Computed values

Within HSE06, Ta$_2$Se$_5$ (No. 65) is found to have a theoretical band gap of 0.00 eV. NbAuIn (P63/mmc) was studied in AM05, where its density of states within about 0.2 eV of the Fermi level equals 0.971 states/eV per atom. LiSc$_4$Ru$_2$ (No. 166) was studied in HISS, where its elastic constant C33 equals 135.5 GPa, its elastic constant C44 equals 37.47 GPa, its Poisson's ratio (Hill average) equals 0.399, its longitudinal speed of sound in a polycrystal equals 5.034 km/s, its transverse speed of sound in a polycrystal equals 2.068 km/s and its elastic Debye temperature equals 261.7 K. HfMoS$_3$Te (No. 156) (in the HfZrS$_3$Te lattice) was studied in PBEsol+DMFT, where its theoretical band gap equals 0.00 eV. Ti2W5 (C2/m) was studied in EAM (force field), where its bulk modulus equals 228 GPa. ordered In$_{0.75}$Ga$_{0.25}$Se (No. 160) (+1% (0001) biaxial strain) was studied in r2SCAN+D3(BJ), where its energy relative to the unstrained cell equals 1.509 meV/atom and its mean in-plane stress, positive in tension equals 0.897 GPa. Within AM05, AsSbSTe$_2$ (No. 44) (remark: doubtful: it includes the strain energy of another functional's geometry) is found to have a formation energy of 0.07 eV/atom. Within r2SCAN, Cu$_2$CdSiS$_2$Te$_2$ (No. 5) is found to have a formation energy of -0.40 eV/atom. Within HSEsol, ScHfSb (No. 129) is found to have a density of states within about 0.2 eV of the Fermi level of 0.581 states/eV per atom. Within HSE12, ErLuNi$_2$Ga$_4$ (No. 38) is found to have a theoretical band gap of 0.00 eV. Ti3Ru2In3 (P-62m) was studied in SevenNet-0 (machine-learned potential), where its elastic constant C11 equals 114.6 GPa, its elastic constant C12 equals 114.2 GPa, its elastic constant C13 equals 88.65 GPa, its elastic constant C33 equals 131.2 GPa and its elastic constant C44 equals 23.17 GPa. Within SevenNet-0 (machine-learned potential), PdF2 (P42/mnm) (on the lattice of NiF2) is found to have a lowest optical phonon at the zone centre (negative if imaginary) of -160.3 cm⁻¹. Ba$_2$CaTaO$_6$ (No. 12) (-1% (001) biaxial strain) was studied in BLYP, where its density of states within about 0.2 eV of the Fermi level equals 0.952 states/eV per atom. Within PBEsol, In2B2NAs3 (Amm2) is found to have a formation energy of 0.20 eV/atom. Zr$_5$Cu$_3$ (No. 123) (+1.5% (001) biaxial strain) was studied in r2SCAN, where its volume equals 19.0 Å³/atom. Within r2SCAN, ordered W$_{0.75}$Mo$_{0.25}$O$_3$ (No. 25) (-1% (010) biaxial strain) is found to have a theoretical band gap of 0.67 eV. Within r2SCAN-L, Ag3Al4 (R-3m) (remark: doubtful: the k-mesh, or the interpolation on it, may be too coarse) is found to have a density of states within about 0.2 eV of the Fermi level of 0.331 states/eV per atom. Be$_3$Zn$_4$S$_5$Se$_2$ (No. 160) was studied in MACE-MPA-0 (machine-learned potential), where its shear modulus (Hill average) equals 37.79 GPa, its Young's modulus (Hill average) equals 97.68 GPa, its elastic constant C11 equals 132.7 GPa, its elastic constant C12 equals 58.42 GPa, its elastic constant C13 equals 42.28 GPa and its elastic constant C33 equals 155.1 GPa. Within MGGAC, moganite (silicon dioxide) (-3% axial strain in the [100] direction) is found to have an electron effective mass of 0.50 m_e. Experiment gives SiO2 (amorphous) an electron mass of 0.5 m_e (film, tunnelling effective mass, thermally grown thin oxide, Fowler-Nordheim tunnelling). AgHg$_2$GaTe$_4$ (No. 82) was studied in MACE-MPA-0 (machine-learned potential), where its volume equals 34.6 Å³/atom. HfSi$_5$N$_8$ (No. 216) was studied in PBEsol, where its hole mass (harmonic mean over directions) equals 1.348 m_e, its shear modulus (Hill average) equals 144.4 GPa, its Young's modulus (Hill average) equals 368.7 GPa, its elastic constant C11 equals 403.2 GPa and its elastic constant C12 equals 210.9 GPa. Ni$_7$PtAl$_4$ (No. 6) was studied in HSE06, where its volume equals 11.7 Å³/atom. AuAlSnSe$_4$ (No. 5) (C2-type ordering) was studied in B1WC, where its median energy of the optical transitions equals 4.211 eV. Within SCAN+rVV10, RbReF$_6$ (No. 225) is found to have a volume of 25.0 Å³/atom.